First-principles data

At the PBE+D3(BJ) level, AlVO2Se2 [P-6m2, #187] (remark: doubtful) shows a DOS within ~0.2 eV of E_F of 0.501 states/eV per atom and a spin polarization near the Fermi level of -32.47 %.
At the PBE+D3(BJ) level, In3GaSe3S [P3m1, #156] (-1.2% biaxial strain in the (0001) plane) shows a (0001) out-of-plane strain of 0.859 %.
According to rev-vdW-DF2, Bi2CoNiO6 [P4mm] (+2% uniaxial strain along [001]) has a magnetic moment of 0.14 μ_B/atom.
According to rSCAN, PtPdNi4 [R-3m] has a calculated band gap E_g of 0.00 eV.
According to GFN1-xTB (tight binding), TaNb3Se6 [Pm, #6] has a volume per atom of 18.2 Å³/atom.
At the r2SCAN level, In2AlN3 [Immm, #71] (on the lattice of Sc2AlN3) shows a calculated band gap E_g of 2.07 eV.
Experimentally, unstrained CdS (β, zincblende, F-43m) has a band gap of 2.5 eV. At the GW (G0W0 from LDA) level, zinc-blende CdS [F-43m] (+1.5% uniaxial strain along [111]) shows a calculated E_g (direct) of 1.951 eV.
According to LDA, MoReSe4 [Cm, #8] (remark: doubtful: it includes the strain energy of another functional's geometry) has a formation enthalpy of -0.44 eV per atom.
At the PBE level, Cd2Hg2SeTe3 [Cm, #8] shows a compression modulus of 36 GPa.
According to PBEsol, LiSc [P4/nmm, #129] (P4/nmm order with 50% unlike pairs) has a formation enthalpy of 0.18 eV per atom.
According to PBE+U, GdFe2CoGe2 [P6/mmm, #191] has a formation enthalpy of -0.25 eV per atom.
At the PBE+U level, V2Sb3O8 [C2/c, #15] shows a magnetic moment of 0.23 μ_B/atom.
At the PBEsol level, ZnSiN2 [P3m1, #156] (-1% uniaxial strain along [0001]) shows a volume per atom of 10.4 Å³/atom.
At the PBEsol level, LiFeF3 [P213, #198] shows a mass density of 3.710 g cm⁻³, an avg. NN distance r_NN of 1.959 Å, a lattice parameter along the a axis of 5.986 Å and an average distance from the Fe site to its 6 nearest neighbors of 2.058 Å.
Experimentally, MnB2 (P6/mmm) has an ordered moment of 2.6 μB (for Mn, 77 K). At the rSCAN level, MnB2 [P6/mmm, #191] shows a DOS within ~0.4 eV of E_F of 0.108 states/eV per atom and a maximum atom-resolved spin moment of 2.960 Bohr magnetons.
At the PBEsol level, Na2TaNbO6 [R3, #146] shows a m_e* of 0.61 m_0.